DFT results

| compound | symmetry | system | functional | remark | result |
|---|---|---|---|---|---|
| YCoF6 | R-3 | on the lattice of InCoF6 | r²SCAN | doubtful: the average over energy may be far from the value at the Fermi level itself, and can even change the other way | density of states within about 0.2 eV of the Fermi level 0.672 states/eV per atom |
| Mg2Cd2S2TeSe | P4/mmm | - | r²SCAN | - | volume 22 Å³ per atom |
| K4Sn4As2SbP | Cm | - | HSE12 | - | calculated smallest direct gap 1.065 eV |
| MgCeRu2P2 | P-3m1 | - | PET-OMat-S (machine-learned potential) | - | lowest optical phonon at the zone centre (negative if imaginary) 96.36 cm⁻¹ |
| Co3Cu5 | P4/mmm | - | PBEsol+DMFT | - | calculated band gap 0.0 eV |
| Hf3ZrC2Te2 | P3m1 | - | HSE06 | - | density of states within about 0.2 eV of the Fermi level 0.183 states/eV per atom |
| PtCu5Al4 | P3m1 | - | HISS | doubtful | density of states within about 0.2 eV of the Fermi level 0.230 states/eV per atom |
| Ba2MgS2Br2 | I4/mmm | +2.4% biaxial strain in the (001) plane | LDA | - | volume 28 Å³ per atom |
| Co2O | Pnnm | on the lattice of Co2N | PBEsol | - | density of states within about 0.4 eV of the Fermi level 1.190 states/eV per atom; spin polarisation near the Fermi level -52.19 %; largest spin moment on one atom 1.796 μB |
| Al7PSb6 | I-4m2 | +1% uniaxial strain along [100] | HSE06 | - | lattice constant c 42.25 Å; density 4.018 g/cm³; mean distance to the nearest neighbour 2.618 Å; shortest distance from P to its first shell of neighbours 2.474 Å; longest distance from P to its first shell of neighbours 2.486 Å; mean transverse strain -0.252 % |
| Ta3CoNi2Si3 | P3m1 | - | r²SCAN | - | density 9.812 g/cm³; mean distance to the nearest neighbour 2.400 Å; lattice constant a 3.863 Å; lattice constant c 10.52 Å; mean distance from the Ta site to its first shell of neighbours 2.610 Å |
| TaWMo2C4 | P3m1 | -1% biaxial strain in the (0001) plane | r²SCAN | - | lattice constant a 2.915 Å; lattice constant c 11.41 Å; density 11.96 g/cm³; mean distance to the nearest neighbour 2.189 Å; shortest distance from C to its first shell of neighbours 2.168 Å; longest distance from C to its first shell of neighbours 2.259 Å |
| Pd2In3 | P-3m1 | -1.2% biaxial strain in the (0001) plane | WC+SOC | - | density of states within about 0.2 eV of the Fermi level 0.289 states/eV per atom |
| Sc4PSe3 | I4/mmm | on the lattice of Sc4AsSe3 | r²SCAN | - | elastic constant C33 160.0 GPa; elastic constant C44 38.57 GPa; Poisson's ratio (Hill average) 0.239; longitudinal speed of sound in a polycrystal 5.726 km/s; transverse speed of sound in a polycrystal 3.352 km/s; elastic Debye temperature 404.7 K |
| Sc2TiIn | P4/mmm | - | HSE06 | - | lowest optical phonon at the zone centre (negative if imaginary) 127.4 cm⁻¹ |
| MnPt2Ni3 | Pmmm | at 4 GPa | LDA | - | density of states within about 0.2 eV of the Fermi level 1.706 states/eV per atom; spin polarisation near the Fermi level 9.33 %; largest spin moment on one atom 2.947 μB |
| FeRh2Al | P4/mmm | - | PBEsol | - | density of states within about 0.2 eV of the Fermi level 0.659 states/eV per atom; mean Fermi velocity 2.985 10⁵ m/s; spin polarisation near the Fermi level -73.63 %; shear modulus (Hill average) 95.67 GPa; Young's modulus (Hill average) 250.4 GPa; elastic constant C11 291.8 GPa |
| Mg2LaSmCu4 | P-6m2 | +1% uniaxial strain along [0001] | PBEsol | - | net magnetic moment 0.8 μB per atom |
| La3CuN3 | P4/mmm | - | r²SCAN | - | volume 18 Å³ per atom |
| Cu4ZnGa3 | R-3m | on the lattice of Co4ZnGa3 | HSE03 | - | density of states within about 0.2 eV of the Fermi level 0.164 states/eV per atom |
| AgCu2GaTe4 | I-42m | - | PBEsol | - | density 6.311 g/cm³; mean distance to the nearest neighbour 2.560 Å; lattice constant a 6.036 Å; lattice constant c 11.77 Å; mean distance from the Cu site to its 4 nearest neighbours 2.526 Å |
| ScPt2Ni | I4/mmm | - | r²SCAN | - | density of states within about 0.2 eV of the Fermi level 1.014 states/eV per atom; mean Fermi velocity 2.469 10⁵ m/s; spin polarisation near the Fermi level -68.52 %; largest spin moment on one atom 0.729 μB |
| Cd6SnS3Se4 | Cm | on the lattice of Pb6SnS3Se4 | PBEsol | - | mean distance to the nearest neighbour 2.615 Å; mean distance from the Cd site to its 6 nearest neighbours 2.986 Å |
| Ru4Co5 | I4/mmm | - | r²SCAN | - | net magnetic moment 1.4 μB per atom |
| CsRbK2Sr4Bi4 | I4mm | +0.8% biaxial strain in the (001) plane | GLLB-SC | - | hole mass (harmonic mean over directions) 0.989 m_e |
| TiMo2TaS8 | P-6m2 | - | HSE06 | - | density of states within about 0.4 eV of the Fermi level 0.194 states/eV per atom |
| SO2 | P2_1 | - | HSE06+D3 | - | shortest distance from O to its first shell of neighbours 1.423 Å; longest distance from O to its first shell of neighbours 1.423 Å |
| ScZrBi | P4/nmm | - | PET-OMat-S (machine-learned potential) | - | elastic constant C44 18.33 GPa; Poisson's ratio (Hill average) 0.407 |
| Mo4Te7Se | Cm | -3.6% biaxial strain in the (100) plane, other dimensions held | r²SCAN+rVV10 | - | mean distance to the nearest neighbour 2.653 Å; shortest distance from Te to its first shell of neighbours 2.693 Å; longest distance from Te to its first shell of neighbours 2.706 Å |
| Al2GaS3 | C2/m | - | r²SCAN+D3(BJ) | - | calculated band gap 2.1 eV |
| V3Si5C8 | P3m1 | - | MACE-MPA-0 (machine-learned potential) | - | bulk modulus 180 GPa |
| In5Ga3Te4Se4 | P3m1 | - | r²SCAN+D3(BJ) | - | hole mass (harmonic mean over directions) 0.183 m_e |